DFT results

According to r2SCAN, BONH2 (P212121) has a ΔEf of -1.24 eV atom⁻¹.

According to r2SCANh, 1T-lithium vanadium disulfide has a ΔEf of -1.49 eV atom⁻¹.

At the r2SCAN level, ordered PbZr0.5Ti0.5O3 (Amm2, orthorhombic) shows a ΔEf of -2.62 eV atom⁻¹.

At the r2SCAN+rVV10 level, Ga2Ti2TaNbO12 (Cmm2) shows a ΔEf of -2.89 eV atom⁻¹.

According to r2SCAN+rVV10, PtTe4 (C2/m, monoclinic) has a ΔEf of -0.16 eV atom⁻¹.

At the r2SCANh level, PtZnCu2O4 (Cmmm, orthorhombic) shows a ΔEf of -0.94 eV atom⁻¹.

At the r2SCAN level, monoclinic rubidium molybdate shows a ΔEf of -2.27 eV atom⁻¹. When it is measured, the formation enthalpy is -1493.7 kJ/mol.

At the r2SCAN+D4 level, AsBrF2 (Pca21, orthorhombic) shows a ΔEf of -1.64 eV atom⁻¹.

According to r2SCAN, Lu3BN (R-3m, rhombohedral) has a ΔEf of -0.96 eV atom⁻¹.

According to r2SCAN, Be2Pd (R-3m, rhombohedral) has a ΔEf of -0.41 eV atom⁻¹.

At the r2SCAN level, Sr2Al2TiGeO12B2 (R-3, rhombohedral) shows a ΔEf of -2.97 eV atom⁻¹.

According to r2SCAN, V2Ni2MgO8 (Cmce, orthorhombic) has a ΔEf of -2.26 eV atom⁻¹.

At the r2SCAN level, Cu3Li4Ge2C6 (P3, trigonal) shows a ΔEf of -0.07 eV atom⁻¹.

According to r2SCAN, In4S3 (C2/m, monoclinic) has a ΔEf of -0.58 eV atom⁻¹.

At the r2SCAN+U level, TaTiO4 (I41md, tetragonal) shows a ΔEf of -3.24 eV atom⁻¹.

According to r2SCAN, MnMgGe (Pnma, orthorhombic) has a ΔEf of -0.21 eV atom⁻¹.